DFT results

Task: estimate the GGA-PBEsol result for a 2D sheet of HfSn₂Se₆ (space group C2/m) (1 layer).
Answer: electron affinity 5.7 eV

Task: estimate the SevenNet-0 (machine-learned potential) result for the (100) surface of MoGeSi (space group I4mm) (6.5 Å film).
Answer: surface energy 1.3 J/m2

Task: estimate the GGA-PBE result for a (001)-oriented surface of rocksalt indium(III) phosphide (13.6 Å film).
Answer: density of states within about 0.2 eV of the Fermi level 0.572 states/eV per atom

Q: What does GGA-PBE give for indium incorporated on the chromium sublattice (InCr) in Mo₃CrN₄ (space group P-3m1) (1 in 4) (remark: doubtful)?
A: The change in volume per atom is 3.645 %.